* Zn atom dissolved interstitially in amorphous WSi2, relaxed from the largest voids, mean over sites: PBEsol on r2SCAN geometries (remark: the same calculation in r2SCAN missed its lab check; a learned potential made the glass; some hops end in hardly any well; the glass settled further at some sites; other atoms move most in some hops; single hops understate the barrier to diffusion) lowest single-hop migration barrier 0.96 eV, transition-state solution energy for the easiest hop, relative to bulk zinc 1.10 eV
* an extra Mg atom in amorphous Ta40W35Si25, relaxed from the largest voids, mean over sites: DFT-r2SCAN (remark: this method missed its lab check; a learned potential made the glass; other atoms move most in some hops; the glass settled further at some sites; single hops understate the barrier to diffusion) lowest single-hop migration barrier 1.06 eV, transition-state solution energy for the easiest hop, relative to bulk magnesium 3.10 eV